Calculated properties

[an optimally tuned hybrid (PBE-based)] Ba2SrZn2P4 (space group C2/m): tuned short-range exact-exchange admixture = 20.0 %, quadratic spread of the Wannier function used to tune the functional = 3.79 Å²
[an optimally tuned hybrid (PBE-based)] Bi2SiO5 (space group Cmc21): tuned short-range exact-exchange admixture = 28.7 %, quadratic spread of the Wannier function used to tune the functional = 1.05 Å²
[an optimally tuned hybrid (PBE-based)] Cd3(BO3)2 (space group Pnnm): tuned short-range exact-exchange admixture = 29.9 %, quadratic spread of the Wannier function used to tune the functional = 0.90 Å²
[an optimally tuned hybrid (PBE-based)] AgZn2AlTe4 (space group I-42m): tuned short-range exact-exchange admixture = 34.5 %, quadratic spread of the Wannier function used to tune the functional = 3.35 Å²
[an optimally tuned hybrid (PBE-based)] KLi2As (space group Pmmn): tuned short-range exact-exchange admixture = 34.9 %, quadratic spread of the Wannier function used to tune the functional = 3.33 Å²
[an optimally tuned hybrid (PBE-based)] chalcopyrite zinc tin phosphide: tuned short-range exact-exchange admixture = 21.5 %, quadratic spread of the Wannier function used to tune the functional = 3.05 Å²
[an optimally tuned hybrid (PBE-based)] SbSiTe3 (space group R-3): tuned short-range exact-exchange admixture = 21.6 %, quadratic spread of the Wannier function used to tune the functional = 4.97 Å²
[an optimally tuned hybrid (PBE-based)] barium platinate (BaPtO3) (space group P63mc): tuned short-range exact-exchange admixture = 19.9 %, quadratic spread of the Wannier function used to tune the functional = 1.32 Å²